Simulation summary

| compound | symmetry | system | theory | remark | result |
|---|---|---|---|---|---|
| Ca2PtPd | P4/mmm | Ag substituting for Pd, 1 in 8 | r2SCAN | - | density of states within about 0.4 eV of the Fermi level 0.258 states/eV per atom |
| tetragonal CoPt$_2$Ni$_2$ | I4mm, #107 | Pb on the Pt site (Pb$_{\mathrm{Pt}}$) (next to 4 Co, 4 Ni and 4 Pt), substituted fraction x = 1/10 | r2SCAN | - | density of states within about 0.4 eV of the Fermi level 0.919 states/eV per atom; spin polarisation near the Fermi level -62.98 %; net spin moment of the cell 20.47 μB; largest spin moment on one atom 2.087 μB |
| TaPdCu4 | F-43m | W substituting for Ta, 1 in 4 | OFR2 | doubtful: the average over energy may be far from the value at the Fermi level itself, and can even change the other way | density of states within about 0.4 eV of the Fermi level 0.494 states/eV per atom |
| hexagonal TiNbCAs | P$\bar{6}$m2, #187 | P on the As site (P$_{\mathrm{As}}$) (next to 6 Ti), substituted fraction x = 1/8 | r2SCAN | - | density of states within about 0.4 eV of the Fermi level 0.298 states/eV per atom |
| hexagonal BaPdGa | P6$_3$/mmc, #194 | neutral interstitial O (O$_{\mathrm{i}}$), simulation box of 24 atoms | HSE06 | - | density of states within about 0.4 eV of the Fermi level 0.572 states/eV per atom |
| monoclinic Ge$_3$Bi$_2$S$_6$ | Cm, #8 | - | GAM | - | density of states within about 0.4 eV of the Fermi level 0.203 states/eV per atom |
| trigonal CoAl$_6$Si$_2$ | P31m, #157 | - | r2SCAN | - | density of states within about 0.4 eV of the Fermi level 0.234 states/eV per atom |
| tetragonal Co$_2$B | I4/mcm, #140 | F on the B site (F$_{\mathrm{B}}$), substituted fraction x = 1/8 | HSE06 | doubtful: the cells may be in different spin or electronic states, so their differences needn't come from the stated change | density of states within about 0.4 eV of the Fermi level 0.171 states/eV per atom; spin polarisation near the Fermi level 17.61 %; net spin moment of the cell 28 μB; largest spin moment on one atom 2.091 μB |
| antiperovskite Cu$_4$N | - | - | SCAN | - | density of states within about 0.4 eV of the Fermi level 0.330 states/eV per atom |
| tetragonal TiPt$_8$ | I4/mmm, #139 | - | MS-PBEl | - | density of states within about 0.4 eV of the Fermi level 0.818 states/eV per atom |
| rhombohedral Sn$_4$Bi$_2$P | R$\bar{3}$m, #166 | - | r2SCAN+SOC | - | density of states within about 0.4 eV of the Fermi level 0.369 states/eV per atom |
| trigonal NaTlSbCl$_6$ | P312, #149 | neutral interstitial O (O$_{\mathrm{i}}$), simulation box of 27 atoms | LDA | - | density of states within about 0.4 eV of the Fermi level 0.154 states/eV per atom |
| TaMoS2Se2 | Pmc21 | neutral Se-on-S antisite (next to 1 Mo and 2 Ta), 24-atom cell | HSE06+D3(BJ) | - | density of states within about 0.4 eV of the Fermi level 0.281 states/eV per atom |
| monoclinic Ag$_6$ZnGa$_5$ | C2/m, #12 | neutral vacant Ga site (Va$_{\mathrm{Ga}}$) (next to 6 Ag, 5 Ga and 1 Zn), simulation box of 36 atoms | PBEsol | - | density of states within about 0.4 eV of the Fermi level 0.332 states/eV per atom |
| tetragonal NiAu$_3$ | P4/mmm, #123 | Li on the Au site (Li$_{\mathrm{Au}}$) (next to 12 Au), substituted fraction x = 1/24 | PBEsol | - | density of states within about 0.4 eV of the Fermi level 0.894 states/eV per atom |
| hexagonal Sc$_5$Si$_3$ | P6$_3$/mcm, #193 | In on the Sc site (In$_{\mathrm{Sc}}$) (8-fold site), substituted fraction x = 1/30 | PBEsol | - | density of states within about 0.4 eV of the Fermi level 0.694 states/eV per atom |
| orthorhombic Sc$_2$IrBiO$_8$ | Cmmm, #65 | neutral vacant O site (Va$_{\mathrm{O}}$) (next to 1 Bi, 1 Ir and 1 Sc), simulation box of 24 atoms | PBEsol | not the ground state; doubtful: the moment doesn't fit the electron count, so bands are partly filled on this k-mesh | density of states within about 0.4 eV of the Fermi level 0.283 states/eV per atom; spin polarisation near the Fermi level -16.80 %; net spin moment of the cell 3.679 μB; largest spin moment on one atom 0.801 μB |
| orthorhombic Y$_3$Cu$_4$Ga$_4$ | Immm, #71 | - | r2SCAN | - | density of states within about 0.4 eV of the Fermi level 0.569 states/eV per atom |
| MgHfCd2 | P4/mmm | - | PBEsol | - | density of states within about 0.4 eV of the Fermi level 0.451 states/eV per atom |
| monoclinic MgZrAu$_6$ | C2/m, #12 | - | PBEsol | - | density of states within about 0.4 eV of the Fermi level 0.358 states/eV per atom |
| Ti$_2$AlC MAX phase | - | Nb on the Ti site (Nb$_{\mathrm{Ti}}$), substituted fraction x = 1/16 | HSE06 | - | density of states within about 0.4 eV of the Fermi level 0.273 states/eV per atom |
| tetragonal TiTa$_2$NbC$_4$ | P4/mmm, #123 | neutral Ti-on-Ta antisite defect (Ti$_{\mathrm{Ta}}$), simulation box of 32 atoms | r2SCAN | - | density of states within about 0.4 eV of the Fermi level 0.303 states/eV per atom |
| orthorhombic CaPdGe$_2$ | Cmcm, #63 | - | PBEsol | - | density of states within about 0.4 eV of the Fermi level 0.334 states/eV per atom |
| Nb2Zn3Ga | R-3m | Sc substituting for Nb, 1 in 8 | rVV10 | - | density of states within about 0.4 eV of the Fermi level 0.532 states/eV per atom |